Calculated properties

Crystal; Symmetry; Theory; Computed least direct gap [eV]; Computed band gap with spin-orbit coupling [eV]
In3GaN4 (indium gallium nitride); Pmn2_1; HSE06 hybrid DFT; 1.13; 1.13
TlCuTiTe3 (thallium copper titanium telluride); P2_1/m; r2SCAN meta-GGA; 0.21; 0.08